DFT results

formula, symmetry, system, method, remark, result
Ge2P2Te, -, sheet, DFT (PBEsol), doubtful, density of states within about 0.2 eV of the Fermi level 0.362 states/eV per atom
hexagonal HfMoN2, P-6m2, -, DFT (PBEsol), -, density of states within about 0.2 eV of the Fermi level 0.289 states/eV per atom; mean Fermi velocity 2.417 10⁵ m/s
B2 MgAg, Pm-3m, at 8 GPa, r2SCAN+rVV10, -, density of states within about 0.2 eV of the Fermi level 0.246 states/eV per atom; mean Fermi velocity 14.04 10⁵ m/s
hexagonal Ti2PSn, P6_3/mmc, -, WC, -, density of states within about 0.2 eV of the Fermi level 0.785 states/eV per atom
orthorhombic CoAl7, Pmmm, -, DFT (PBE), -, density of states within about 0.2 eV of the Fermi level 0.369 states/eV per atom
WReS4, P-6m2, -, rVV10, -, density of states within about 0.2 eV of the Fermi level 0.651 states/eV per atom
Ge-II, -, -, PW91, -, density of states within about 0.2 eV of the Fermi level 0.414 states/eV per atom; mean Fermi velocity 13.18 10⁵ m/s
PtIrNi2Si4, Pm, -, DFT (PBEsol), -, density of states within about 0.2 eV of the Fermi level 0.287 states/eV per atom